Calculated properties

Compound, Case, Method, Remark, Ea (relative to the adsorbed state) [eV], ETS − E(separated reactants) [eV], "Ea,rev (from adsorbed products) [eV]"
hydroxylated m-ZrO₂(1̄11) (4.5 bridging OH nm⁻²), "reaction O-H* + Zr(NEtMe)4 → O-Zr(NEtMe)3* + HNEtMe (first ligand exchange), 1.33 nm² surface cell", RPBE//r2SCAN+rVV10, r2SCAN+rVV10 missed its lab check on barriers; crowded by its periodic images, -0.10, 1.55, 0.88